DFT results

RbAlMoI7 in C2/m / r2SCAN+rVV10 / magnetic moment per atom: 0.00 μB/atom